vdW-DF3-opt2 predicts that orthorhombic IrPdGe2 (100) [Pmn2_1] (10.9 Å thick) has a density of states within about 0.2 eV of the Fermi energy of 0.371 states/eV per atom. HSE06+D3(BJ) gives an atomically thin sheet of monoclinic ZrV2Te6 [C2/m] (2-layer) (remark: doubtful: the cells may differ in a second way, such as a distortion that only some of them made, so their differences needn't come from the stated change) a density of states within about 0.2 eV of the Fermi energy of 0.295 states/eV per atom, a near-EF spin polarization of 35.01 % and a largest local spin magnetic moment μ_spin of 1.950 μ_B. r²SCAN+rVV10 predicts that 1T-PdSe2 (11-20) (7.5 Å thick) has a density of states within about 0.2 eV of the Fermi energy of 0.438 states/eV per atom. r²SCAN gives Ga2Al [P4/mmm] a density of states within about 0.2 eV of the Fermi energy of 0.384 states/eV per atom and an average vF of 11.73 10⁵ m/s. rMS-RPBEl gives trigonal Y3PSe2 (10-10) [P-3m1] (13.8 Å thick) a density of states within about 0.2 eV of the Fermi energy of 0.385 states/eV per atom. r²SCAN gives rhombohedral W6Ni7 (10-11) [R-3m] (4.0 Å thick) a density of states within about 0.2 eV of the Fermi energy of 1.093 states/eV per atom. DFT-LDA predicts that tetragonal AgSn4Sb5 (110) [I4/mmm] (12.0 Å thick) (remark: doubtful) has a density of states within about 0.2 eV of the Fermi energy of 0.472 states/eV per atom. PBEsol+SOC predicts that tetragonal Co2PtNiAl2 [P4mm] has a density of states within about 0.2 eV of the Fermi energy of 0.819 states/eV per atom, a largest local spin magnetic moment μ_spin of 1.274 μ_B and a maximum magnitude of the site-projected orbital moment of 0.087 μ_B. r²SCAN gives the (110) surface of AgAl8 [I4/mmm] (12.1 Å film) (remark: doubtful) a density of states within about 0.2 eV of the Fermi energy of 0.350 states/eV per atom. GGA-PBEsol predicts that rhombohedral Ti2GeN (11-20) [R-3m] (4.5 Å thick) has a density of states within about 0.2 eV of the Fermi energy of 0.778 states/eV per atom. r²SCAN predicts that tetragonal BaGa4 (100) [I4/mmm] (13.6 Å thick) (remark: doubtful) has a density of states within about 0.2 eV of the Fermi energy of 0.424 states/eV per atom. GGA-PBEsol gives tetragonal IrCo8 (001) [I4/mmm] (7.0 Å thick) a density of states within about 0.2 eV of the Fermi energy of 1.324 states/eV per atom, a near-EF spin polarization of -50.68 % and a largest local spin magnetic moment μ_spin of 1.841 μ_B.